Computed values

Task: estimate the r²SCAN molecular dynamics result for one impact of a neutral 50 eV Ar atom on Cl-covered Si0.5Ge0.5(100)(2×1) (two Cl per dimer, one on each atom) (incident along the surface normal, on a trajectory passing 1.58 Å from the Cl atom 1.9 Å above the top and 1.82 Å from the Si atom 2.5 Å below the top, substrate at 0 K) (remark: one trajectory, not a mean).
Answer: minimum projectile–Cl separation during the impact 1.82 Å, minimum projectile–Ge separation during the impact 1.49 Å, minimum projectile–Si separation during the impact 1.89 Å, energy of the most energetic Si recoil in the target 5.37 eV, energy of the most energetic Ge recoil in the target 15.08 eV and energy of the most energetic Cl recoil in the target 4.95 eV